{"formula": "rhombohedral C2Cr2Nb", "sg": "R-3m, #166", "case": "(01-15) surface plane", "xc": "r2SCAN", "surface energy σ [J/m2]": 1.73}
{"formula": "tetragonal Fe3Ge", "sg": "I4/mmm, #139", "case": "(112) surface plane", "xc": "r2SCAN", "surface energy σ [J/m2]": 1.63}